{"compound": "PtAg8", "space_group": "I4/mmm", "method": "vdW-DF3-opt2", "density of states within about 0.4 eV of the Fermi energy [states/eV per atom]": 0.264}
{"compound": "Au5Sn", "space_group": "R32", "system": "Pd substituting for Sn, 1 in 4", "method": "SOGGA11", "remark": "doubtful", "density of states within about 0.4 eV of the Fermi energy [states/eV per atom]": 0.365}
{"compound": "TaPd2", "space_group": "I4/mmm", "system": "(001) facet, 16.7 Å thick film", "method": "r2SCAN+SOC", "density of states within about 0.2 eV of the Fermi energy [states/eV per atom]": 0.549}
{"compound": "Hf5ZrC6", "space_group": "P-3m1", "system": "neutral missing C atom (v_C) (site 1 of 3), 36 atoms per supercell", "method": "r²SCAN", "mean outward relaxation of the nearest neighbours around the defect [angstrom]": 0.106, "largest displacement of a host atom [angstrom]": 0.108}
{"compound": "Tl2LiMnH6", "space_group": "P-3m1", "method": "MACE-MPA-0 (machine-learned potential)", "formation energy from the elements [eV per atom]": 0.02}
{"compound": "Ga2GeO5", "space_group": "Pnnm", "system": "S at the O position (S_O) (site 2 of 4), substituted fraction x = 1/20", "method": "r2SCAN+rVV10", "calculated widest DOS gap near the Fermi level E_F [eV]": 2.719, "calculated energy of the lowest unoccupied state relative to the highest occupied state [eV]": 2.719}
{"compound": "CaMg5Ga2", "space_group": "C2/m", "method": "HSE", "calculated bandgap [eV]": 0.00}
{"compound": "BeCu2I4", "space_group": "I-42m", "system": "Zn at the Cu position (Zn_Cu), substituted fraction x = 1/10", "method": "SOGGA", "net μ_spin per cell [μ_B]": 0.992, "largest on-site spin moment [μ_B]": 0.289}